When the reaction [C2H3O2]* + MoO2(acac)2 → acac* + [C2H3O2]MoO2(acac)* (MoO2(acac)2 = bis(acetylacetonato)dioxomolybdenum) at a full inhibitor layer of acetic acid (bound by AcOH → C2H3O2* + ½ H2; 7.4 per nm²) on pristine W(110) (at a gas pressure of 10 Pa, in a 1.48 nm² simulation cell) is calculated with transition-state theory on r2SCAN+rVV10 (remark: not checked against measurements; a surface atom is drawn up, over an unknown barrier; from a constrained structure, not a true saddle; the final products' energy is unknown; with estimated vibrations), the log10 of the net rate per site in s⁻¹, ignoring competing reactions (150 °C) is -78.3, the log10 of the net rate per site in s⁻¹, ignoring competing reactions (250 °C) is -64.5 and the log10 of the net rate per site in s⁻¹, ignoring competing reactions (350 °C) is -55.1.
When the reaction [C3H7O]* + Ru(EtCp)2 → EtCp* + [C3H7O]Ru(EtCp) (Ru(EtCp)2 = bis(ethylcyclopentadienyl)ruthenium) at a full inhibitor layer of isopropanol (bound by iPrOH → C3H7O* + ½ H2; 3.4 per nm²), less one molecule per cell, on pristine Cu(111) (at a gas pressure of 10 Pa, in a 1.48 nm² simulation cell) is calculated with transition-state theory on rev-vdW-DF2//r2SCAN+rVV10 (remark: not checked against measurements; a lower path may exist; an inhibitor lifts off the surface, over an unknown barrier; from a constrained structure, not a true saddle; the true top may be higher; with estimated vibrations), the log10 of the net rate per site in s⁻¹, ignoring competing reactions (150 °C) is -28.1, the log10 of the net rate per site in s⁻¹, ignoring competing reactions (250 °C) is -22.9 and the log10 of the net rate per site in s⁻¹, ignoring competing reactions (350 °C) is -19.3.
When the reaction MoH2(C5H5)* + H2 → MoH3(C5H5)* + H* (with that H on an atom that held the fragment) on amorphous WO3 with 4.1 OH per nm² (a model of tungsten's native oxide), carrying the product of O-H* + MoCp2H2 → O-MoH2(C5H5)* + CpH (1.46 nm² cell, gas at 10 Pa) is calculated with transition-state theory on optB88-vdW//r2SCAN+rVV10 (remark: not checked against measurements; a higher saddle may lie on the way; an unconfirmed saddle; its electronic state is in doubt; one patch of a glass that a learned potential made; the product can fall back, so it assumes a further step that takes 1 s), the log10 of the net rate per site in s⁻¹, ignoring competing reactions (150 °C) is -10.7, the log10 of the net rate per site in s⁻¹, ignoring competing reactions (250 °C) is -10.6, the log10 of the net rate per site in s⁻¹, ignoring competing reactions (350 °C) is -10.6 and the log10 of the net rate per site in s⁻¹, ignoring competing reactions (450 °C) is -10.6.
We ran transition-state theory on optB88-vdW//r2SCAN+rVV10 on the reaction O-H* + Cu(dmap)2 → O-Cu(dmap)* + Hdmap (Cu(dmap)2 = bis(1-dimethylamino-2-propoxo)copper) on amorphous SiO2 with 4.1 OH per nm² (1.45 nm² cell, gas at 10 Pa) (remark: r2SCAN+rVV10 missed its lab check on sticking probabilities; no saddle was found; one patch of a glass that a learned potential made; the slab has a lower form) and found that its log10 of the net rate per site in s⁻¹, ignoring competing reactions (150 °C) is 3.2, its log10 of the net rate per site in s⁻¹, ignoring competing reactions (250 °C) is 4.1, its log10 of the net rate per site in s⁻¹, ignoring competing reactions (350 °C) is 4.1 and its log10 of the net rate per site in s⁻¹, ignoring competing reactions (450 °C) is 4.1.
We ran transition-state theory on r2SCAN+rVV10 on the reaction O-H* + HfCp(NMe2)3 → O-Hf(C5H5)(NMe2)2* + HNMe2 (HfCp(NMe2)3 = (cyclopentadienyl)tris(dimethylamido)hafnium) at a full inhibitor layer of acetic acid (bound by AcOH + OH* → C2H3O2* + H2O; 6.7 per nm²), less one molecule per cell, on amorphous HfO2 with 6.7 OH/nm² (at a gas pressure of 10 Pa, in a 1.19 nm² simulation cell) (remark: not checked against measurements; a surface atom is drawn up, over an unknown barrier; from a constrained structure, not a true saddle; one patch of a glass that a learned potential made; other bonds change too; the inhibitors move aside, over an unknown barrier; the separated products may be too high; the top may be a constrained point on the way into the layer; with estimated vibrations) and found that its log10 of the net rate per site in s⁻¹, ignoring competing reactions (150 °C) is -22.8, its log10 of the net rate per site in s⁻¹, ignoring competing reactions (250 °C) is -19.8 and its log10 of the net rate per site in s⁻¹, ignoring competing reactions (350 °C) is -17.7.
When the reaction Ru(acac)2(CO)2 → C12H13O6Ru* + H* (by C-H scission, with the H going to the surface's N; Ru(acac)2(CO)2 = bis(acetylacetonato)dicarbonylruthenium) at a full inhibitor layer of butanethiol (bound by BuSH → C4H9S* + ½ H2; 5.6 per nm²), less one molecule per cell, on bare TiN(100) (1.78 nm² cell, gas at 10 Pa) is calculated with transition-state theory on rev-vdW-DF2//r2SCAN+rVV10 (remark: not checked against measurements; from a constrained structure, not a true saddle; its electronic state is in doubt; the final products' energy is unknown; the reference layer relaxed to a lower form; with estimated vibrations), the log10 of the net rate per site in s⁻¹, ignoring competing reactions (150 °C) is -57.1, the log10 of the net rate per site in s⁻¹, ignoring competing reactions (250 °C) is -47.2 and the log10 of the net rate per site in s⁻¹, ignoring competing reactions (350 °C) is -40.4.
We ran transition-state theory on HSE06-D3(BJ)//r2SCAN+rVV10 on the reaction O-[C3H9Si]* + HfCl4 → O-HfCl3* + [C3H9Si]Cl at a full inhibitor layer of (dimethylamino)trimethylsilane (bound by SiMe3(NMe2) + H* → SiC3H9* + C2H7N; 3.3 per nm²), less one molecule per cell, on Si0.5Ge0.5(100) terminated with OH on the Si atom and H on the Ge atom of every dimer, on alternate sides of the row (at a gas pressure of 10 Pa, in a 1.22 nm² simulation cell) (remark: not checked against measurements; one random arrangement of the alloy; with estimated vibrations) and found that its log10 of the net rate per site in s⁻¹, ignoring competing reactions (150 °C) is -14.6, its log10 of the net rate per site in s⁻¹, ignoring competing reactions (250 °C) is -10.9 and its log10 of the net rate per site in s⁻¹, ignoring competing reactions (350 °C) is -9.3.
We ran transition-state theory on r2SCAN+rVV10 on the reaction HfCl4 → HfCl4* (between the inhibitors) at a full inhibitor layer of (dimethylamino)trimethylsilane (bound by SiMe3(NMe2) → SiC5H14N* + ½ H2; 2.2 per nm²) on pristine Ru(10-10) (at a gas pressure of 10 Pa, in a 0.92 nm² simulation cell) (remark: not checked against measurements; from a constrained structure, not a true saddle; r2SCAN+rVV10's magnetism here may be an artefact; the top may be a constrained point on the way into the layer; with estimated vibrations) and found that its log10 of the net rate per site in s⁻¹, ignoring competing reactions (150 °C) is 4.0, its log10 of the net rate per site in s⁻¹, ignoring competing reactions (250 °C) is 3.5 and its log10 of the net rate per site in s⁻¹, ignoring competing reactions (350 °C) is 2.9.
We ran transition-state theory on r2SCAN+rVV10 on the reaction O-H* + MoO2Cl2 → O-MoO2Cl* + HCl at a full inhibitor layer of (dimethylamino)dimethyl(3,3,3-trifluoropropyl)silane (bound by SiMe2(C2H4CF3)(NMe2) + H* → SiC5H10F3* + C2H7N; 1.8 per nm²) on amorphous Al2O3 with 7.2 OH per nm² (1.11 nm² cell, gas at 10 Pa) (remark: not checked against measurements; from a constrained structure, not a true saddle; one patch of a glass that a learned potential made; the separated products may be too high; the slab has a lower form; with estimated vibrations) and found that its log10 of the net rate per site in s⁻¹, ignoring competing reactions (250 °C) is -5.8, its log10 of the net rate per site in s⁻¹, ignoring competing reactions (400 °C) is -5.0 and its log10 of the net rate per site in s⁻¹, ignoring competing reactions (550 °C) is -4.4.
When the reaction Si-H* + HfCp(NMe2)3 → Si-Hf(C5H5)(NMe2)2* + HNMe2 (HfCp(NMe2)3 = (cyclopentadienyl)tris(dimethylamido)hafnium) on H-passivated 4H-SiC(0001) with one H atom per top-layer Si (at a gas pressure of 10 Pa, in a 0.98 nm² simulation cell) is calculated with transition-state theory on ωB97M-V//r2SCAN+rVV10 (remark: r2SCAN+rVV10 missed its lab check on sticking probabilities; from a constrained structure, not a true saddle; on the hexagonally stacked one of this polytype's two terraces; with estimated vibrations), the log10 of the net rate per site in s⁻¹, ignoring competing reactions (150 °C) is -17.8, the log10 of the net rate per site in s⁻¹, ignoring competing reactions (250 °C) is -15.2, the log10 of the net rate per site in s⁻¹, ignoring competing reactions (350 °C) is -13.5 and the log10 of the net rate per site in s⁻¹, ignoring competing reactions (450 °C) is -12.1.
We ran transition-state theory on optB88-vdW//r2SCAN+rVV10 on the reaction Ru(C6H6)(chd) → Ru(C6H6)* + chd* (Ru(C6H6)(chd) = (benzene)(1,3-cyclohexadiene)ruthenium) on bare C54-phase TiSi2(001) (at a gas pressure of 10 Pa, in a 1.57 nm² simulation cell) (remark: r2SCAN+rVV10 missed its lab check on sticking probabilities; from a constrained structure, not a true saddle; its electronic state is in doubt; other bonds change too; the adsorbed molecule has a nearly broken bond; the slab has a lower form; with estimated vibrations) and found that its log10 of the net rate per site in s⁻¹, ignoring competing reactions (150 °C) is 4.2, its log10 of the net rate per site in s⁻¹, ignoring competing reactions (250 °C) is 4.2, its log10 of the net rate per site in s⁻¹, ignoring competing reactions (350 °C) is 4.1 and its log10 of the net rate per site in s⁻¹, ignoring competing reactions (450 °C) is 4.1.
When the reaction C6H11O* + H2 → C6H12O + H* at a full inhibitor layer of 3-hexyne (bound by hexyne + H* → C6H11*; 2.7 per nm²) on amorphous MoO3 with 4.1 OH per nm² (a model of molybdenum's native oxide) (1.46 nm² cell, gas at 10 Pa) is calculated with transition-state theory on rev-vdW-DF2//r2SCAN+rVV10 (remark: r2SCAN+rVV10 missed its lab check on layers' densities and losses; one patch of a glass that a learned potential made; the loss may only thin the layer; with estimated vibrations), the log10 of the net rate per site in s⁻¹, ignoring competing reactions (150 °C) is -22.5, the log10 of the net rate per site in s⁻¹, ignoring competing reactions (250 °C) is -17.6, the log10 of the net rate per site in s⁻¹, ignoring competing reactions (350 °C) is -14.2 and the log10 of the net rate per site in s⁻¹, ignoring competing reactions (450 °C) is -11.7.